Calculated properties

Within LDA, Ga2AlSbAs2 (C2) is found to have an effective mass of electrons of 0.04 mₑ.
Within LAK, RbSn4P3O12 (F-43c) is found to have an effective mass of electrons of 1.13 mₑ.
An ultrathin sheet of Bi3SbTe6 (Cm) (number of layers: 3) was studied in rVV10, where its effective mass of electrons equals 0.08 mₑ.
Within GGA-PBEsol, Al2SbP (P-4m2) is found to have an effective mass of electrons of 0.23 mₑ.
ordered Cs0.5K0.5MgF3 (Fm-3m) was studied in PW91, where its effective mass of electrons equals 0.48 mₑ.
ordered Ba0.5Sr0.5TeO3 (Pm) was studied in r²SCAN, where its effective mass of electrons equals 1.62 mₑ.
ordered In0.25Ga0.75P0.5Sb0.5 (Fmm2) was studied in r²SCAN (remark: doubtful: the gap is so narrow that the bands may be inverted), where its effective mass of electrons equals 0.05 mₑ.
Within GGA-PBEsol, ordered Zn0.75Cd0.25O (P-43m) (remark: doubtful: the gap is so narrow that the bands may be inverted) is found to have an effective mass of electrons of 0.05 mₑ.
Within r²SCAN+rVV10, ordered Al0.25Ga0.75Te0.5Se0.25S0.25 (P3m1) (remark: doubtful) is found to have an effective mass of electrons of 0.18 mₑ.
An ultrathin sheet of BiSbSe2Te (R3m) (1 layer thick) was studied in r²SCAN+D3(BJ), where its effective mass of electrons equals 0.12 mₑ.
An ultrathin sheet of ordered W0.5Mo0.5S1.5Se0.5 (Pm) (number of layers: 2) was studied in LDA (remark: doubtful), where its effective mass of electrons equals 0.49 mₑ.
TiGe2O6 (C2/c) was studied in vdW-DF-C09, where its effective mass of electrons equals 1.41 mₑ.